Calculated properties

According to DFT-r2SCAN, NaYSi2O6 in P21/c has an electron effective mass m* of 0.51 m0.
According to r²SCAN+U, Cs2RbWF6 (cesium rubidium tungsten fluoride) in #225 has a formation energy from the elements of -2.9 eV atom⁻¹.
At the r²SCAN+rVV10 level, RbPuSnCl6 (rubidium plutonium tin chloride) in #149 shows a calculated Eg (direct) of 1.15 eV and a bandgap calculated with spin–orbit coupling (SOC) of 0.98 eV.
According to r²SCAN+rVV10, YAuSnTe3 in P21/m has an electron effective mass m* of 0.39 m0.
At the DFT-r2SCAN level, Mg3MnSe4 (magnesium manganese selenide) in #13 shows a hole effective mass at 8° from [101] of 0.54 m0, a b-axis hole effective mass of 0.74 m0 and a hole effective mass at 8° from [10−1] of 3.3 m0.
According to r²SCAN+rVV10, C26H30Co2N16O6 in P-1 has a bulk modulus of 18 GPa.
According to DFT-HSE06, K7ZrP4 (potassium zirconium phosphide) in #31 has a maximum absolute site-projected moment within P spheres of 0.20 μB.
According to DFT-r2SCAN, LiAgSnCl6 (lithium silver tin chloride) in #163 has a formation energy from the elements of -1.3 eV atom⁻¹.
At the DFT-r2SCAN level, ZrTaAlC (zirconium tantalum aluminum carbide) in #164 shows an interband imaginary permittivity ε″ at 3 eV of 18 and an interband imaginary permittivity ε″ at 5 eV of 11.
At the DFT-r2SCAN level, ScZr3Sb2 (scandium zirconium antimonide) in #107 shows an interband imaginary permittivity ε″ at 0.5 eV of 40, an interband imaginary permittivity ε″ at 0.75 eV of 33, an interband imaginary permittivity ε″ at 1 eV of 31, an interband imaginary permittivity ε″ at 1.25 eV of 27, an interband imaginary permittivity ε″ at 1.5 eV of 23 and an interband imaginary permittivity ε″ at 2 eV of 16.
According to DFT-r2SCAN, Mn5Fe5C4 (manganese iron carbide) in #1 has an average net Bader charge per Mn atom of 0.71 e, an average net Bader charge per Fe atom of 0.42 e and an average net Bader charge per C atom of -1.41 e.
According to DFT-r2SCAN, L10 PdPt in #123 has an electric field gradient Vzz at Pd of 1.48 ×10²¹ V/m², a palladium electric field gradient (EFG) asymmetry parameter of 0.00, a modulus of the palladium nuclear quadrupole coupling e²Qq/h of 23.6 MHz and a highest nuclear quadrupole resonance frequency of palladium of 7.08 MHz.
At the DFT-r2SCAN level, Mg3As2 (magnesium arsenide) in #137 shows an effective mass of electrons in the (001) plane of 0.33 m0 and an electron effective mass me* along the c direction of 0.32 m0.
At the r²SCAN+rVV10 level, Cs2OsO5 in Fmm2 shows a nearest-neighbour Os–O distance of 1.74 Å and a nearest-neighbour Cs–O distance of 2.94 Å.
According to r²SCAN+rVV10, C17H16N4O2 in P-1 has a formation energy from the elements of -0.1 eV atom⁻¹.
According to r²SCAN+rVV10, RbNa2ScBr6 (rubidium sodium scandium bromide) in #146 has an energy above the convex hull of 47 meV atom⁻¹, an energy of cohesion of 3.49 eV atom⁻¹ and a ρ of 3.45 g/cc.